Computed values

orthorhombic ZrTiO₄ in Cmmm (under biaxial strain of +1% in the (001) plane, other dimensions fixed) was studied in PET-OMAD-S+D3(BJ) (machine-learned potential), where its energy relative to the unstrained cell equals 3.136 meV/atom and its mean in-plane stress, positive in tension equals 4.332 GPa.
Within TPSS, rhombohedral Al₂NP in R3m ((0001) biaxial strain, ε = -2.4%) is found to have a volume of 14.6 Å³ per atom.
Within PET-MAD-S 1.6 (machine-learned potential), MgO in Fm-3m (-1.6% biaxial strain in the (001) plane) is found to have an energy relative to the unstrained cell of 5.540 meV/atom and a mean in-plane stress, positive in tension of -6.195 GPa.
In2AlAsSb2 in P3m1 was studied in DFT-PBE (remark: doubtful), where its density of states within about 0.2 eV of the Fermi level equals 0.051 states/eV per atom.
Within PET-OMAD-S (machine-learned potential), rhombohedral WNb₃ in R3̄m is found to have a lowest optical phonon at the zone centre (negative if imaginary) of 125.3 cm⁻¹.
Within WC, rammelsbergite (NiAs₂) is found to have a calculated band gap of 0.00 eV. When it is measured, the band gap is 0.05 eV (β, rammelsbergite, marcasite type, ceramic, thermal gap, approximate, from data at 400-500 K, resistivity vs temperature).
Within DFT-PBE, monoclinic MnMgOS in Cm is found to have a mean electron mass of 0.29 electron masses.
Within MACE-MPA-0 (machine-learned potential), Rb2AuSbI6 in P4/mmm is found to have a bulk modulus of 16 GPa.